First-principles data

CrCo2Zn2 (space group I4/mmm) by r²SCAN => Curie–Weiss temperature 246 K
P-6m2 LiPd(10-10) on Pnma Sb2Se3(100) by r2SCAN+rVV10 => interface dipole (ID) -1.62 eV
Mg₅Ga₂/BeTe(110) interface by r2SCAN with HSE06 band edges (remark: this method failed its lab check) => hole injection barrier 1.13 eV
melt-quenched amorphous Se₈₉In₁₁ by r2SCAN with HSE06's shift => calculated optical gap E_opt from Tauc extrapolation 1.363 eV